Calculated properties

La1 Rh3 Si2 (Imma, orthorhombic), (010) face, terminated by half a layer of LaRh, with Si beneath
functional: r2SCAN
E$_{surf}$: 1.96 J m⁻²

B4 Os4 Sm1 (P4$_{2}$/n, tetragonal), (100) face, B-terminated, with B and Os beneath
functional: r2SCAN
Δz of surface B (positive away from the slab center): -0.34 Å